Calculated properties

According to GAM, Mg2ScNi9 in R-3m (+2% biaxial strain in the (0001) plane, other dimensions held) has a net magnetization of 0.25 μB per atom.